DFT results

| Crystal | Symmetry | System | Theory | Remark | Result |
|---|---|---|---|---|---|
| (010)-oriented La$_{2}$Mo$_{2}$C$_{3}$ surface | C2/m | 3.4 Å slab | r²SCAN | - | N(E) within ~0.2 eV of E$_{F}$ 0.698 states/eV per atom |
| (010)-oriented BaIrO$_{5}$ surface | P$\bar{1}$ | 11.6 Å slab | HSE | doubtful | calculated bandgap 0.40 eV |
| Ca$_{3}$Pt$_{3}$Ni$_{2}$PdGe$_{6}$ | F222 | - | GGA-PBEsol | - | average volume per atom 17.7 Å^3/atom |
| LiCu3MnSe4 | P-43m | - | GGA-PBEsol | - | unit-cell edge length a 5.595 Å |
| (11$\bar{2}$0)-oriented Mo$_{2}$Ru$_{3}$Ni surface | P3m1 | 8.1 Å slab | HSE | - | calculated bandgap 0.00 eV |
| (11$\bar{2}$0)-oriented Mo$_{3}$Ru$_{2}$Ni surface | P$\bar{6}$m2 | 8.2 Å slab | LDA | - | N(E) within ~0.2 eV of E$_{F}$ 1.081 states/eV per atom |
| WMo | - | (100) film, about 8 Å thick, with Ta for the outermost Mo | r²SCAN | - | N(E) within ~0.2 eV of E$_{F}$ 0.728 states/eV per atom |
| Ti$_{3}$Pt$_{2}$Zn | Pmma | zirconium-on-titanium substitution (ZrTi) (next to 4 Pt, 4 Ti and 4 Zn), 1 in every 12 substituted | PET-OMat-S (machine-learned potential) | - | ΔE$_{sub}$ 0.23 eV |